Crystal & Space group & Functional & Bulk modulus [GPa] \\
\hline
Ag$_{2}$B & P6$_{3}$/mmc & HSE06 & 106 \\
Li2TiBr6 & P-31m & rev-vdW-DF2 & 17 \\
V2Cr4C3N3 & P3m1 & PET-OMat-S (machine-learned potential) & 352 \\
NbV5C3 & P31m & PBEsol & 231 \\